First-principles data

crystal  system  functional  remark  result
HCOOH(ads) → CHOH(ads) + O(ads) on Ru(0001) at a CO precoverage of 5.9 nm⁻²  1.02 nm² surface supercell  optB88-vdW//rev-vdW-DF2  the same calculation in rev-vdW-DF2 missed its lab check on clean surfaces' barriers; any barrier to entering the layer is left out  energy of the transition state relative to the gas-phase reactant -0.03 eV
the reaction SiH4* → SiH3* + H* on Si-terminated tetragonal MoSi2(112) precovered with 14.5 F per nm²  1.24 nm² cell  r2SCAN+rVV10//rev-vdW-DF2  the same calculation in rev-vdW-DF2 missed its lab check on clean surfaces' barriers; the layer has a lower arrangement that the search missed; the barrier may be too high, as the path starts above the reactants' lowest state; the saddle has no imaginary mode on a rigid slab; the surface itself rearranges; the layer rearranges into a higher form than its reference, and a lower one may exist; may include a further rebuilding of the surface  energy of the transition state relative to the gas-phase reactant 0.66 eV; energy of the transition state less that on the clean surface, both relative to the gas 0.50 eV
reaction Mo(CH2CHCH2)Cp(CO)2* → Mo(CH2CHCH)Cp(CO)2* + H* on Mo(110) precovered with 1.7 CH2CHCH2 per nm²  1.75 nm² surface supercell  optB88-vdW//rev-vdW-DF2  the same calculation in rev-vdW-DF2 missed its lab check on clean surfaces' barriers  energy of the transition state relative to the gas-phase reactant -4.02 eV; energy of the transition state less that on the clean surface, both relative to the gas 0.08 eV
the reaction NH3* → NH2* + H* on Ir(111) precovered with 1.2 (EtCp) per nm²  1.61 nm² cell  RPBE//rev-vdW-DF2  any barrier to entering the layer is left out  energy of the transition state relative to the gas-phase reactant 0.79 eV
the reaction Rh(EtCp)(chd)* → Rh(cyclo[C(CHCH3)CHCHCHCH])(chd)* + H* on Rh(111) precovered with 10.2 H per nm²  1.57 nm² cell, chd: 1,3-cyclohexadiene  RPBE//rev-vdW-DF2  any barrier to entering the layer is left out  energy of the transition state relative to the gas-phase reactant 1.36 eV
the reaction Al(CH3CH(CH2)CH3)2Cl* → Al(CH3CH(CH2)CH3)2* + Cl* on Al-terminated Al3Ta(110)  -  rev-vdW-DF2  this method missed its lab check  energy of the transition state relative to the gas-phase reactant -1.37 eV
the reaction Al(iPr-amd)Cl2* → AlCl2* + iPr-amd* on Al-terminated θ-CuAl2(001)  iPr-amd: N,N'-diisopropylacetamidinate  RPBE//rev-vdW-DF2  -  energy of the transition state relative to the gas-phase reactant 1.53 eV